Relaxed structures from a DFT study of Sc on Al's site next to a vacancy of Al in AlN (P63mc)

They can include metastable forms and reference structures, such as a clean host or a free molecule. Learned potentials proposed many of the starting structures, and made any amorphous part.

A periodic cell (Al78N80Sc, charge -3), relaxed in HSE06:
159
Lattice="-12.4285 0 0 6.2142 -5.3817 9.9579 -1.5536 13.4542 0" pbc="T T T"
Al -12.405 1.785 0.016
Al -9.314 1.79 0.006
Al -10.876 4.482 -0.001
Al -7.772 4.492 0.004
Al -4.669 4.507 0.006
Al -1.541 4.504 0.01
Al -12.416 7.194 0.034
Al -9.327 7.18 0.011
Al -6.225 7.187 0.006
Al -3.104 7.175 0.004
Al -10.876 9.868 0.048
Al -7.778 9.865 0.004
Al -4.663 9.862 0.002
Al -1.532 9.854 0.033
Al -12.419 12.55 0.004
Al -3.091 12.535 0.008
N -3.1 1.798 1.811
N -10.879 -0.898 1.882
N -7.756 -0.899 1.877
N -4.66 -0.912 1.888
N -1.557 -0.913 1.903
N -9.317 1.787 1.906
N -6.223 1.801 1.888
N 0.018 1.797 1.911
N -10.869 4.475 1.896
N -7.774 4.488 1.901
N -4.674 4.498 1.906
N -1.538 4.489 1.902
N -9.325 7.165 1.884
N -6.224 7.179 1.905
N -3.11 7.172 1.899
N 0.009 7.182 1.929
N -10.883 9.862 1.931
N -7.77 9.87 1.882
N -4.668 9.858 1.894
N -1.541 9.859 1.927
Al -4.641 0.905 2.417
Al -1.571 0.906 2.433
Al -3.108 3.566 2.43
Al -10.868 0.878 2.51
Al -7.76 0.881 2.498
Al -9.319 3.578 2.495
Al -6.218 3.585 2.484
Al 0.005 3.586 2.494
Al -10.864 6.276 2.493
Al -7.782 6.287 2.512
Al -4.668 6.285 2.498
Al -1.552 6.279 2.496
Al -6.234 8.977 2.507
Al -3.11 8.971 2.493
Al -7.773 11.656 2.49
Al -4.666 11.655 2.485
Al -1.545 11.664 2.491
Al -9.329 8.972 2.57
Al -10.869 11.657 2.567
Al 0.023 8.98 2.659
N -6.207 -1.791 4.387
N -3.111 -1.786 4.388
N -0.016 -1.764 4.375
N -9.322 -1.578 4.351
N -7.734 0.929 4.392
N -4.655 0.894 4.352
N -1.566 0.909 4.36
N 1.527 0.929 4.403
N -9.315 3.568 4.392
N -6.203 3.586 4.383
N -3.122 3.571 4.355
N -0.005 3.59 4.393
N -7.752 6.229 4.402
N -1.598 6.22 4.376
N 1.57 6.237 4.376
N -4.666 6.283 4.393
N -9.151 8.854 4.353
N -6.193 8.975 4.394
N -3.168 8.971 4.373
N -0.185 8.855 4.498
Al -0.016 7.104 4.942
Al -1.612 9.886 4.943
Al -7.788 -0.905 4.971
Al -4.672 -0.895 4.963
Al -1.559 -0.88 4.963
Al 1.577 -0.907 4.974
Al -9.315 1.766 4.974
Al -6.194 1.796 4.963
Al -3.118 1.789 4.951
Al -0.015 1.796 4.968
Al -7.76 4.462 4.981
Al -4.657 4.488 4.958
Al -1.577 4.456 4.967
Al 1.563 4.466 4.982
Al -9.319 7.192 4.976
Al -6.231 7.184 4.974
Al -3.103 7.186 4.966
Al -7.802 9.848 4.971
Al -4.679 9.874 4.982
N -0.168 -3.468 6.825
N 0.016 6.953 6.821
N -6.165 -3.584 6.881
N -3.131 -3.578 6.882
N -4.662 -0.889 6.874
N -1.583 -0.851 6.871
N 1.541 -0.879 6.892
N -7.727 -0.847 6.883
N -6.194 1.811 6.873
N -3.123 1.796 6.864
N -0.012 1.795 6.875
N 3.118 1.782 6.886
N -1.579 4.438 6.87
N 1.579 4.43 6.883
N -7.756 4.465 6.884
N -4.658 4.489 6.864
N -9.31 7.147 6.893
N -6.21 7.17 6.883
N -3.099 7.181 6.873
Sc 0.059 8.997 7.145
N 3.273 -3.491 7.361
Al -6.22 -1.801 7.46
Al -3.112 -1.787 7.459
Al -0.03 -1.748 7.462
Al 3.144 -1.72 7.478
Al -7.741 0.914 7.471
Al -4.664 0.894 7.467
Al -1.569 0.918 7.464
Al 1.548 0.904 7.464
Al -6.199 3.592 7.475
Al -3.126 3.577 7.471
Al -0.004 3.583 7.46
Al 3.126 3.566 7.479
Al -1.557 6.235 7.455
Al 1.578 6.226 7.466
Al -7.761 6.262 7.471
Al -4.653 6.279 7.464
Al -9.244 8.959 7.481
Al -6.207 8.969 7.471
Al -3.133 8.989 7.463
N -4.639 -4.49 9.371
N -1.564 -4.485 9.361
N 1.507 -4.515 9.376
N 4.751 -4.54 9.409
N -6.21 -1.797 9.371
N -3.107 -1.792 9.366
N -0.009 -1.776 9.37
N 3.108 -1.686 9.409
N -4.663 0.897 9.369
N -1.56 0.906 9.365
N 1.542 0.924 9.37
N 4.681 0.924 9.379
N -6.2 3.589 9.37
N -3.119 3.584 9.366
N -0.006 3.59 9.361
N 3.118 3.586 9.381
N -7.75 6.251 9.372
N -4.654 6.269 9.361
N -1.562 6.26 9.35
N 1.562 6.263 9.368
Al 3.118 -3.583 9.668
Al 0.007 -3.596 9.935
Al -0.006 7.179 9.934
Al -3.102 7.173 9.953

A periodic cell (Al78N80Sc, charge -1, net moment 2 μB), relaxed in HSE06:
159
Lattice="-12.4285 0 0 6.2142 -5.3817 9.9579 -1.5536 13.4542 0" pbc="T T T"
Al -12.416 1.791 0.014
Al -9.313 1.794 0.004
Al -10.872 4.484 0.004
Al -7.769 4.488 0.003
Al -4.66 4.493 0.002
Al -1.546 4.496 0.011
Al -12.423 7.188 0.028
Al -6.217 7.179 0.003
Al -3.105 7.176 0.008
Al -10.885 9.863 0.018
Al -4.66 9.863 0
Al -1.544 9.86 0.024
Al -3.103 12.551 0.001
N -10.877 -0.898 1.887
N -7.761 -0.898 1.881
N -4.662 -0.904 1.891
N -1.558 -0.902 1.9
N -9.318 1.789 1.905
N -6.218 1.798 1.891
N -3.1 1.798 1.872
N 0.009 1.793 1.912
N -10.871 4.477 1.9
N -7.772 4.486 1.902
N -4.666 4.49 1.904
N -1.546 4.483 1.904
N -9.323 7.168 1.886
N -6.221 7.176 1.904
N -3.111 7.172 1.901
N 0.005 7.178 1.92
N -10.889 9.859 1.928
N -7.77 9.869 1.883
N -4.669 9.863 1.895
N -1.55 9.864 1.917
Al -10.871 0.89 2.495
Al -7.76 0.894 2.483
Al -4.654 0.9 2.453
Al -1.559 0.899 2.472
Al -9.32 3.582 2.493
Al -6.215 3.587 2.482
Al -3.107 3.582 2.471
Al 0.001 3.586 2.494
Al -10.873 6.272 2.487
Al -7.774 6.279 2.495
Al -4.665 6.281 2.495
Al -1.556 6.276 2.495
Al -9.33 8.969 2.452
Al -6.223 8.972 2.489
Al -3.113 8.968 2.49
Al -10.874 11.655 2.452
Al -7.767 11.66 2.48
Al -4.665 11.657 2.482
Al -1.556 11.662 2.484
Al -0.005 8.966 2.625
N -9.313 -1.537 4.32
N -9.108 8.846 4.32
N -6.209 -1.789 4.389
N -3.116 -1.792 4.387
N -0.019 -1.775 4.373
N -7.754 0.909 4.385
N -4.663 0.897 4.371
N -1.562 0.901 4.38
N 1.549 0.899 4.396
N -9.318 3.574 4.391
N -6.214 3.59 4.384
N -3.122 3.573 4.378
N -0.004 3.579 4.394
N -1.595 6.222 4.378
N 1.561 6.245 4.374
N -7.771 6.264 4.396
N -4.673 6.279 4.393
N -6.225 8.97 4.387
N -3.171 8.964 4.374
N -0.161 8.872 4.461
Al -0.026 7.119 4.942
Al -1.608 9.87 4.942
Al -7.717 -0.87 5.021
Al -4.656 -0.887 4.975
Al -1.567 -0.891 4.974
Al 1.504 -0.895 5.014
Al -9.317 1.782 4.983
Al -6.203 1.803 4.972
Al -3.116 1.79 4.97
Al -0.009 1.79 4.976
Al -7.767 4.473 4.98
Al -4.661 4.486 4.972
Al -1.572 4.458 4.978
Al 1.553 4.464 4.983
Al -9.345 7.126 5.014
Al -6.223 7.177 4.983
Al -3.108 7.177 4.969
Al -7.739 9.899 5.022
Al -4.678 9.869 4.983
N -0.154 -3.48 6.823
N 0.013 6.977 6.821
N -6.156 -3.578 6.896
N -3.13 -3.581 6.881
N -4.66 -0.888 6.878
N -1.578 -0.86 6.875
N 1.551 -0.89 6.897
N -7.721 -0.84 6.897
N -6.201 1.812 6.875
N -3.12 1.795 6.876
N -0.001 1.788 6.877
N 3.118 1.786 6.885
N -1.574 4.441 6.88
N 1.576 4.439 6.881
N -7.763 4.479 6.881
N -4.66 4.489 6.875
N -9.317 7.165 6.897
N -6.212 7.172 6.887
N -3.103 7.178 6.877
N 3.317 -3.464 6.987
Sc 0.079 9.01 7.175
Al -6.207 -1.791 7.485
Al -3.11 -1.789 7.465
Al -0.032 -1.759 7.471
Al 3.156 -1.75 7.477
Al -7.746 0.925 7.486
Al -4.665 0.899 7.471
Al -1.564 0.913 7.467
Al 1.555 0.902 7.474
Al -6.207 3.596 7.473
Al -3.123 3.579 7.473
Al 0 3.58 7.463
Al 3.121 3.573 7.478
Al -1.556 6.241 7.453
Al 1.566 6.229 7.472
Al -7.763 6.271 7.477
Al -4.654 6.279 7.467
Al -6.198 8.966 7.484
Al -3.129 8.985 7.459
Al 3.163 8.988 7.478
N -4.648 -4.486 9.379
N -1.556 -4.482 9.363
N 1.554 -4.486 9.379
N 4.701 -4.501 9.393
N -6.209 -1.794 9.381
N -3.106 -1.792 9.369
N -0.004 -1.78 9.372
N 3.115 -1.749 9.392
N -4.665 0.897 9.372
N -1.556 0.902 9.368
N 1.551 0.909 9.373
N 4.672 0.914 9.384
N -6.211 3.589 9.37
N -3.117 3.587 9.377
N -0.001 3.586 9.364
N 3.115 3.587 9.378
N -7.761 6.267 9.374
N -4.658 6.273 9.372
N -1.554 6.272 9.355
N 1.56 6.268 9.37
Al 0.016 -3.592 9.934
Al 3.115 -3.583 9.889
Al -1.553 4.487 9.946
Al -3.097 7.178 9.94
Al 0.002 7.188 9.933
Al -3.11 1.79 9.954
Al -6.213 7.174 9.954

A periodic cell (Al78N80Sc, charge +1, net moment 2 μB), relaxed in HSE06:
159
Lattice="-12.4285 0 0 6.2142 -5.3817 9.9579 -1.5536 13.4542 0" pbc="T T T"
Al -3.106 1.796 0.002
Al -7.754 4.495 0.004
Al -4.661 4.482 0.004
Al -1.564 4.497 0.001
Al -6.208 7.174 0.002
Al -3.118 7.164 0.004
N -7.55 -0.769 1.814
N -10.873 9.607 1.809
N -4.654 -0.895 1.898
N -1.568 -0.896 1.9
N -9.323 1.814 1.903
N -6.21 1.803 1.897
N -3.107 1.793 1.902
N -0.009 1.817 1.9
N -10.877 4.492 1.899
N -7.76 4.488 1.907
N -4.657 4.486 1.905
N -1.561 4.488 1.9
N -9.308 7.16 1.902
N -6.209 7.174 1.906
N -3.113 7.171 1.907
N -0.008 7.168 1.897
N -7.758 9.861 1.898
N -4.663 9.867 1.905
N -1.567 9.861 1.901
N -11.093 -0.766 1.993
Al -4.66 0.899 2.489
Al -1.553 0.901 2.491
Al -7.774 0.964 2.514
Al -9.321 3.614 2.491
Al -6.207 3.596 2.49
Al -3.107 3.585 2.489
Al -0.007 3.611 2.491
Al -10.875 6.282 2.487
Al -7.752 6.274 2.5
Al -4.662 6.275 2.499
Al -1.563 6.272 2.489
Al -9.263 8.937 2.51
Al -0.058 8.943 2.512
Al -6.203 8.958 2.497
Al -3.122 8.958 2.491
Al -7.716 11.628 2.514
Al -4.667 11.658 2.493
Al -10.879 0.998 2.555
Al -1.634 11.617 2.554
N -6.212 -1.794 4.393
N -3.113 -1.79 4.388
N -0.027 -1.807 4.426
N -7.772 0.911 4.395
N -4.663 0.895 4.387
N -1.549 0.897 4.391
N 1.551 0.932 4.427
N -9.323 3.594 4.388
N -6.213 3.587 4.387
N -3.104 3.584 4.387
N 0 3.597 4.388
N -7.76 6.283 4.404
N -4.663 6.279 4.406
N -1.553 6.279 4.385
N 1.554 6.283 4.384
N -9.318 8.97 4.389
N -6.217 8.967 4.403
N -3.107 8.97 4.389
N -0.01 8.969 4.393
N -9.332 -1.787 4.62
Al -7.723 -0.862 4.994
Al -4.655 -0.892 4.987
Al -1.573 -0.89 4.998
Al 1.491 -0.858 4.988
Al -9.319 1.812 5.007
Al -6.206 1.8 4.982
Al -3.107 1.791 4.974
Al -0.015 1.815 4.997
Al -7.767 4.481 4.973
Al -4.657 4.476 4.971
Al -1.554 4.486 4.973
Al 1.553 4.49 4.981
Al -9.322 7.169 4.977
Al -6.21 7.176 5.006
Al -3.102 7.177 4.972
Al -0.001 7.167 4.977
Al 1.55 9.811 4.995
Al -7.769 9.868 4.99
Al -4.658 9.872 4.975
Al -1.562 9.858 5.005
N -6.225 -3.577 6.874
N -3.096 -3.573 6.865
N 0.005 -3.589 6.891
N 3.107 -3.591 6.887
N -7.769 -0.89 6.884
N -4.662 -0.897 6.882
N -1.553 -0.893 6.887
N 1.548 -0.893 6.884
N -6.214 1.787 6.876
N -3.103 1.781 6.87
N -0.002 1.798 6.889
N 3.108 1.795 6.892
N -7.772 4.471 6.863
N -4.654 4.463 6.868
N -1.547 4.482 6.869
N 1.556 4.487 6.879
N -9.329 7.183 6.867
N -6.206 7.175 6.939
N -3.087 7.182 6.868
N 0.008 7.18 6.87
Al -6.22 3.581 7.45
Al -3.09 3.57 7.448
Al -7.799 6.257 7.446
Al -4.616 6.252 7.431
Al -1.535 6.273 7.45
Al -6.21 9.013 7.449
Al -6.214 -1.787 7.476
Al -3.105 -1.784 7.475
Al -0.004 -1.795 7.476
Al 3.103 -1.791 7.471
Al -7.769 0.905 7.479
Al -4.658 0.898 7.469
Al -1.551 0.897 7.476
Al 1.552 0.903 7.477
Al 0.004 3.59 7.472
Al 3.103 3.587 7.475
Al 1.553 6.279 7.468
Al -3.108 8.976 7.457
Al -0.002 8.965 7.477
Al 3.112 8.968 7.475
N -4.657 -4.335 9.326
N -3.068 3.548 9.344
N -6.223 3.586 9.349
N -7.886 6.204 9.323
N -4.507 6.188 9.324
N -1.509 6.265 9.344
N -1.558 -4.476 9.354
N 1.555 -4.485 9.374
N 4.666 -4.484 9.375
N -6.228 -1.76 9.369
N -3.093 -1.759 9.372
N 0.003 -1.795 9.373
N 3.106 -1.794 9.368
N -4.659 0.906 9.37
N -1.539 0.895 9.372
N 1.551 0.887 9.373
N 4.655 0.903 9.373
N 0.008 3.582 9.371
N 3.088 3.563 9.373
N 1.538 6.274 9.366
Al -4.622 4.427 9.877
Al -1.54 4.476 9.943
Al 4.632 4.451 9.949
Sc -6.187 7.164 9.89
Al -3.044 7.171 9.882
Al 0.002 -3.585 9.953
Al -6.225 -3.544 9.955
Al -3.093 -3.54 9.952
Al -4.662 -0.885 9.956
Al -6.216 1.793 9.951
Al -3.091 1.776 9.955
Al 1.551 4.483 9.957
Al 0.009 7.175 9.955
Al 3.075 7.167 9.953

A periodic cell (Al78N80Sc, net moment 3 μB), relaxed in HSE06:
159
Lattice="-12.4285 0 0 6.2142 -5.3817 9.9579 -1.5536 13.4542 0" pbc="T T T"
Al -12.432 1.827 0.008
Al -9.31 1.835 0
Al -7.756 4.493 0
Sc -12.377 12.531 0.047
Al -3.127 12.548 0.007
Al -6.205 12.557 0
N -7.572 -0.783 1.819
N -10.873 9.633 1.813
N -4.656 -0.898 1.901
N -1.566 -0.9 1.908
N -9.325 1.816 1.904
N -6.213 1.804 1.896
N -3.107 1.792 1.899
N -0.004 1.816 1.908
N -10.877 4.496 1.9
N -7.763 4.489 1.902
N -4.658 4.485 1.897
N -1.56 4.489 1.896
N -9.31 7.166 1.901
N -6.21 7.174 1.9
N -3.113 7.173 1.901
N -0.009 7.173 1.897
N -7.757 9.86 1.896
N -4.664 9.867 1.903
N -1.57 9.863 1.902
N -10.98 -0.832 2.06
Al -10.872 0.935 2.546
Al -7.784 0.944 2.507
Al -4.663 0.898 2.485
Al -1.547 0.897 2.489
Al -9.324 3.607 2.491
Al -6.21 3.594 2.485
Al -3.107 3.584 2.484
Al -0.004 3.603 2.49
Al -10.876 6.288 2.486
Al -7.756 6.276 2.494
Al -4.662 6.275 2.491
Al -1.561 6.276 2.484
Al -9.276 8.953 2.509
Al -6.206 8.961 2.493
Al -3.118 8.965 2.489
Al -0.047 8.962 2.507
Al -7.736 11.631 2.512
Al -1.577 11.642 2.546
Al -4.661 11.659 2.495
N -6.212 -1.795 4.394
N -3.118 -1.791 4.392
N -0.038 -1.808 4.431
N -7.773 0.912 4.393
N -4.665 0.897 4.386
N -1.553 0.899 4.392
N 1.547 0.942 4.432
N -9.322 3.599 4.389
N -6.214 3.589 4.383
N -3.106 3.586 4.383
N -0.002 3.602 4.39
N -7.761 6.283 4.396
N -4.663 6.279 4.396
N -1.554 6.281 4.382
N 1.555 6.285 4.385
N -9.317 8.969 4.391
N -6.217 8.968 4.396
N -3.112 8.97 4.387
N -0.012 8.969 4.392
N -9.33 -1.789 4.587
Al 1.514 -0.871 4.939
Al -7.747 -0.874 4.975
Al -4.661 -0.893 4.985
Al -1.571 -0.892 4.994
Al -9.323 1.81 4.999
Al -6.212 1.799 4.977
Al -3.108 1.792 4.971
Al -0.012 1.814 4.992
Al -7.767 4.485 4.973
Al -4.659 4.478 4.967
Al -1.556 4.489 4.971
Al 1.553 4.492 4.979
Al -9.32 7.173 4.979
Al -6.212 7.177 4.997
Al -3.104 7.178 4.968
Al -0.001 7.173 4.975
Al 1.548 9.837 4.978
Al -7.77 9.868 4.99
Al -4.661 9.871 4.976
Al -1.563 9.863 4.999
N -6.22 -3.582 6.877
N -3.101 -3.578 6.868
N 0.003 -3.591 6.889
N 3.108 -3.596 6.883
N -7.764 -0.889 6.88
N -4.663 -0.896 6.882
N -1.559 -0.892 6.887
N 1.543 -0.89 6.87
N -6.214 1.79 6.874
N -3.106 1.785 6.869
N -0.006 1.802 6.888
N 3.109 1.798 6.89
N -7.77 4.477 6.865
N -4.655 4.465 6.86
N -1.549 4.484 6.868
N 1.556 4.488 6.879
N -9.323 7.18 6.871
N -6.206 7.175 6.915
N -3.089 7.182 6.861
N 0.008 7.178 6.869
Al 3.1 -1.789 7.447
Al -3.095 3.576 7.449
Al -4.625 6.258 7.434
Al -6.217 -1.789 7.474
Al -3.107 -1.787 7.474
Al -0.001 -1.791 7.462
Al -7.769 0.902 7.472
Al -4.66 0.899 7.468
Al -1.553 0.898 7.472
Al 1.55 0.898 7.461
Al -6.218 3.585 7.452
Al 0.003 3.592 7.47
Al 3.105 3.589 7.472
Al -7.784 6.265 7.462
Al -1.539 6.276 7.451
Al 1.556 6.281 7.469
Al -6.211 8.996 7.465
Al -3.109 8.974 7.458
Al 0 8.966 7.472
Al 3.111 8.969 7.475
N -4.654 -4.355 9.34
N -6.22 3.588 9.349
N -3.069 3.55 9.343
N -7.868 6.212 9.337
N -4.504 6.187 9.304
N -1.509 6.267 9.344
N -1.558 -4.479 9.355
N 1.555 -4.486 9.372
N 4.667 -4.485 9.376
N -6.225 -1.767 9.37
N -3.096 -1.762 9.371
N 0.001 -1.796 9.366
N 3.106 -1.794 9.358
N -4.659 0.905 9.369
N -1.542 0.896 9.37
N 1.551 0.889 9.365
N 4.657 0.903 9.37
N 0.008 3.584 9.368
N 3.09 3.566 9.37
N 1.543 6.277 9.367
Al -4.621 4.44 9.89
Al -1.542 4.479 9.944
Al -3.053 7.164 9.898
Al -0.001 -3.587 9.952
Al 3.11 -3.585 9.955
Al -4.663 -0.887 9.957
Al 1.554 -0.901 9.951
Al 4.651 -0.888 9.953
Al -6.216 1.797 9.953
Al -3.094 1.78 9.956
Al 0.006 1.793 9.954
Al 3.097 1.784 9.956
Al 1.553 4.485 9.957
Al 4.636 4.457 9.954

A periodic cell (Al78N80Sc, net moment 3 μB), relaxed in HSE06:
159
Lattice="-12.4285 0 0 6.2142 -5.3817 9.9579 -1.5536 13.4542 0" pbc="T T T"
Al -12.421 1.793 0.002
Al -9.318 1.795 0.004
Al -6.214 1.798 0.008
Al -10.871 4.482 -0.001
Al -7.77 4.49 0.004
Al -12.423 7.178 0.003
Al -6.215 7.177 0.001
Al -3.106 7.174 0
Al -4.66 9.861 0
Al -1.552 9.866 0.001
Al -6.212 12.553 0.006
N -10.875 -0.897 1.886
N -7.76 -0.898 1.887
N -4.66 -0.906 1.906
N -1.557 -0.895 1.894
N -9.318 1.789 1.903
N -6.219 1.8 1.907
N -3.097 1.8 1.894
N 0.006 1.792 1.901
N -10.87 4.477 1.897
N -7.769 4.487 1.902
N -4.661 4.488 1.899
N -1.549 4.482 1.895
N -9.321 7.171 1.887
N -6.217 7.176 1.902
N -3.108 7.173 1.897
N 0.005 7.174 1.904
N -10.881 9.864 1.915
N -7.768 9.869 1.887
N -4.664 9.865 1.896
N -1.552 9.868 1.902
Al -10.872 0.893 2.489
Al -7.764 0.894 2.49
Al -4.656 0.9 2.467
Al -1.553 0.901 2.482
Al -9.317 3.582 2.489
Al -6.214 3.591 2.488
Al -3.106 3.589 2.482
Al 0.002 3.585 2.485
Al -10.866 6.269 2.477
Al -7.77 6.279 2.491
Al -4.663 6.279 2.489
Al -1.557 6.273 2.478
Al -9.325 8.97 2.457
Al -6.219 8.971 2.486
Al -3.113 8.967 2.477
Al 0.001 8.969 2.492
Al -10.872 11.659 2.457
Al -7.767 11.659 2.487
Al -4.66 11.659 2.486
Al -1.555 11.67 2.474
N -9.318 -1.568 4.33
N -9.133 8.857 4.33
N -6.205 -1.789 4.39
N -3.106 -1.792 4.388
N -0.015 -1.766 4.37
N -7.754 0.905 4.389
N -4.658 0.899 4.378
N -1.558 0.907 4.384
N 1.548 0.905 4.391
N -9.313 3.575 4.388
N -6.209 3.591 4.388
N -3.116 3.585 4.383
N -0.002 3.586 4.387
N 1.569 6.248 4.372
N -7.764 6.265 4.393
N -4.664 6.281 4.39
N -1.575 6.25 4.372
N -0.203 8.85 4.39
N -6.213 8.97 4.384
N -3.136 8.965 4.37
Al -7.72 -0.878 5.011
Al -4.653 -0.887 4.975
Al -1.568 -0.878 4.977
Al 1.511 -0.881 5.007
Al -9.315 1.783 4.98
Al -6.203 1.802 4.974
Al -3.113 1.797 4.972
Al -0.006 1.797 4.977
Al -7.763 4.473 4.98
Al -4.66 4.489 4.976
Al -1.564 4.464 4.977
Al 1.562 4.457 4.978
Al -9.329 7.127 5.007
Al 0.004 7.068 4.972
Al -6.218 7.177 4.979
Al -3.108 7.176 4.972
Al -7.737 9.896 5.009
Al -4.673 9.871 4.979
Al -1.638 9.923 4.974
N -0.144 -3.489 6.833
N 0.011 6.993 6.831
N -6.169 -3.579 6.887
N -3.128 -3.582 6.876
N 3.266 -3.495 6.927
N -7.729 -0.856 6.89
N -4.658 -0.89 6.876
N -1.575 -0.862 6.875
N 1.546 -0.889 6.891
N -6.203 1.808 6.877
N -3.117 1.797 6.875
N -0.001 1.791 6.876
N 3.116 1.784 6.881
N -1.569 4.448 6.876
N 1.574 4.443 6.877
N -7.762 4.479 6.881
N -4.659 4.49 6.878
N -9.318 7.161 6.891
N -6.211 7.174 6.881
N -3.099 7.18 6.877
Sc 0.025 8.98 7.328
Al -6.203 -1.789 7.479
Al -3.11 -1.788 7.465
Al -0.033 -1.751 7.479
Al 3.144 -1.746 7.451
Al -7.75 0.918 7.476
Al -4.661 0.898 7.467
Al -1.562 0.914 7.468
Al 1.554 0.905 7.473
Al -6.207 3.593 7.469
Al -3.119 3.579 7.47
Al 0.001 3.58 7.464
Al 3.121 3.571 7.472
Al -1.564 6.234 7.464
Al 1.573 6.225 7.476
Al -7.759 6.27 7.472
Al -4.656 6.28 7.465
Al -9.266 8.975 7.451
Al -6.203 8.967 7.477
Al -3.142 8.982 7.468
N -4.653 -4.485 9.373
N -1.554 -4.482 9.367
N 1.555 -4.485 9.432
N 4.679 -4.489 9.367
N -6.209 -1.794 9.374
N -3.104 -1.794 9.368
N -0.004 -1.785 9.374
N 3.112 -1.775 9.367
N -4.661 0.895 9.368
N -1.554 0.901 9.367
N 1.553 0.903 9.37
N 4.668 0.906 9.375
N -6.211 3.589 9.372
N -3.112 3.587 9.372
N 0.001 3.586 9.364
N 3.112 3.586 9.372
N -7.764 6.275 9.369
N -4.656 6.278 9.369
N -1.552 6.274 9.361
N 1.557 6.27 9.371
Al 3.12 -3.58 9.943
Al -3.099 7.178 9.948
Al 1.556 -0.893 9.955
Al 4.667 -0.893 9.956
Al -3.107 1.791 9.951
Al -4.662 4.486 9.957
Al -1.551 4.484 9.95
Al -6.212 7.177 9.951
Al 3.109 7.176 9.952

A periodic cell (Al78N80Sc, charge -2, net moment 1 μB), relaxed in HSE06:
159
Lattice="-12.4285 0 0 6.2142 -5.3817 9.9579 -1.5536 13.4542 0" pbc="T T T"
Al -12.407 1.789 0.022
Al -9.313 1.791 0.006
Al -1.545 4.498 0.003
Al -12.421 7.191 0.025
Al -3.103 7.175 0
Al -10.885 9.874 0.028
Al -4.659 9.863 0
Al -1.539 9.859 0.027
Al -3.095 12.542 0.013
Al -12.421 12.554 0.006
N -3.099 1.798 1.845
N -10.879 -0.897 1.882
N -7.754 -0.896 1.874
N -4.66 -0.908 1.892
N -1.556 -0.908 1.906
N -9.317 1.789 1.905
N -6.221 1.802 1.889
N 0.016 1.796 1.915
N -10.87 4.478 1.897
N -7.773 4.489 1.899
N -4.668 4.495 1.899
N -1.542 4.486 1.899
N -9.323 7.171 1.884
N -6.222 7.179 1.9
N -3.11 7.174 1.896
N 0.007 7.18 1.918
N -10.89 9.866 1.922
N -7.77 9.87 1.88
N -4.668 9.862 1.894
N -1.546 9.863 1.919
Al -4.65 0.904 2.436
Al -9.338 8.98 2.449
Al -10.867 0.88 2.512
Al -7.761 0.886 2.496
Al -1.561 0.902 2.458
Al -9.32 3.579 2.492
Al -6.215 3.587 2.48
Al -3.107 3.577 2.451
Al 0.003 3.586 2.493
Al -10.872 6.274 2.484
Al -7.776 6.281 2.491
Al -4.664 6.283 2.49
Al -1.555 6.277 2.49
Al -6.225 8.976 2.488
Al -3.109 8.97 2.49
Al -7.773 11.665 2.485
Al -4.664 11.658 2.487
Al -1.545 11.665 2.492
Al 0.007 8.975 2.635
Al -10.87 11.668 2.556
N -9.305 -1.599 4.344
N -9.103 8.836 4.312
N -6.208 -1.78 4.387
N -3.115 -1.787 4.389
N -0.011 -1.768 4.374
N -7.735 0.935 4.39
N -4.657 0.902 4.361
N -1.565 0.906 4.372
N 1.534 0.922 4.404
N -9.317 3.578 4.389
N -6.208 3.6 4.381
N -3.124 3.574 4.365
N -0.008 3.587 4.394
N -1.601 6.218 4.373
N 1.561 6.242 4.372
N -7.771 6.266 4.392
N -4.672 6.286 4.388
N -6.228 8.975 4.385
N -3.171 8.969 4.371
N -0.172 8.852 4.469
Al -0.03 7.108 4.944
Al -1.6 9.881 4.941
Al -7.79 -0.889 4.976
Al -4.665 -0.882 4.969
Al -1.554 -0.886 4.968
Al 1.587 -0.919 4.973
Al -9.315 1.773 4.974
Al -6.199 1.806 4.967
Al -3.116 1.791 4.961
Al -0.009 1.79 4.973
Al -7.765 4.471 4.976
Al -4.658 4.491 4.963
Al -1.576 4.457 4.973
Al 1.554 4.461 4.981
Al -9.346 7.123 5.014
Al -6.225 7.182 4.979
Al -3.105 7.184 4.965
Al -7.749 9.913 5.015
Al -4.68 9.875 4.98
N -0.162 -3.474 6.821
N 0.014 6.96 6.82
N -6.165 -3.582 6.89
N -3.134 -3.581 6.876
N -4.662 -0.888 6.876
N -1.581 -0.855 6.873
N 1.55 -0.886 6.89
N -7.725 -0.844 6.885
N -6.196 1.815 6.873
N -3.122 1.797 6.871
N -0.007 1.793 6.878
N 3.119 1.787 6.883
N -1.578 4.44 6.876
N 1.578 4.436 6.881
N -7.76 4.477 6.877
N -4.659 4.492 6.867
N -9.313 7.156 6.897
N -6.212 7.173 6.881
N -3.101 7.181 6.871
N 3.294 -3.5 7.154
Sc 0.066 8.999 7.179
Al -6.219 -1.789 7.472
Al -3.11 -1.787 7.459
Al -0.025 -1.751 7.457
Al 3.151 -1.751 7.458
Al -7.745 0.917 7.47
Al -4.665 0.898 7.467
Al -1.565 0.915 7.463
Al 1.554 0.897 7.459
Al -6.203 3.596 7.47
Al -3.126 3.579 7.471
Al -0.002 3.581 7.46
Al 3.124 3.569 7.475
Al -1.558 6.238 7.453
Al 1.568 6.226 7.474
Al -7.759 6.267 7.478
Al -4.653 6.282 7.463
Al -6.203 8.968 7.48
Al -3.131 8.989 7.458
Al 3.171 8.972 7.505
N -4.644 -4.488 9.374
N -1.56 -4.483 9.358
N 1.534 -4.499 9.39
N 4.727 -4.52 9.415
N -6.208 -1.796 9.375
N -3.106 -1.793 9.366
N -0.006 -1.779 9.367
N 3.114 -1.729 9.393
N -4.664 0.897 9.369
N -1.558 0.904 9.366
N 1.549 0.915 9.367
N 4.676 0.918 9.377
N -6.207 3.591 9.366
N -3.119 3.588 9.374
N -0.002 3.589 9.362
N 3.117 3.588 9.376
N -7.755 6.261 9.372
N -4.657 6.275 9.359
N -1.557 6.268 9.351
N 1.563 6.267 9.372
Al 3.116 -3.584 9.817
Al 0.01 -3.592 9.935
Al -1.556 4.488 9.946
Al -3.102 7.177 9.949
Al -0.002 7.183 9.938
Al -4.66 -0.899 9.957
Al -1.555 -0.894 9.955
Al 1.554 -0.885 9.952
Al -3.112 1.793 9.953
Al -0.003 1.799 9.955
